Task: estimate the rev-vdW-DF2 result for Co(acac)3 adsorbed on Co/Si-terminated CoSi(100) precovered with 10.2 H per nm² (1.56 nm² cell, acac: acetylacetonate).
Answer: maximum C–C bond distance in the adsorbate 1.51 Å, maximum Co–O bond distance in the adsorbate 1.89 Å and carbon–oxygen bond length in the adsorbate 1.28 Å

Q: What does rev-vdW-DF2 give for Mo((CH3)3CN)2(N(CH3)2)2 adsorbed on Si-terminated Mo3Si(110)?
A: The maximum C–C bond distance in the adsorbate is 1.54 Å.

Q: What does rev-vdW-DF2 give for Ni(CH3CH(CH3)NCHCHNC(CH3)CH3)(iPr-dad) adsorbed on Ni/Si-terminated NiSi(010) (axes b < a < c) (iPr-dad: 1,4-diisopropyl-1,4-diazabutadiene) (remark: some starts fell apart, so it may be short-lived)?
A: The maximum C–C bond distance in the adsorbate is 1.54 Å, the maximum Ni–N bond distance in the adsorbate is 2.11 Å, the maximum C–N bond distance in the adsorbate is 1.50 Å and the maximum Ni–C bond distance in the adsorbate is 2.14 Å.

Q: What does rev-vdW-DF2 give for Cu(cyclo[CCH2CH2CHCHCH2CH2CH])(hfac) adsorbed on Al/Cu-terminated θ-CuAl2(101) (hfac: hexafluoroacetylacetonate)?
A: The maximum C–C bond distance in the adsorbate is 1.55 Å, the maximum Cu–O bond distance in the adsorbate is 2.17 Å, the maximum O–C bond distance in the adsorbate is 1.43 Å and the maximum C–F bond distance in the adsorbate is 1.37 Å.

Task: estimate the rev-vdW-DF2 result for Ir(EtCp)(chd) adsorbed on Ir(111) precovered with 3.7 NH per nm² (1.61 nm² cell, chd: 1,3-cyclohexadiene) (remark: the layer has a lower arrangement that the search missed; the search may have missed a lower arrangement of the layer).
Answer: maximum C–C bond distance in the adsorbate 1.54 Å and maximum Ir–C bond distance in the adsorbate 2.30 Å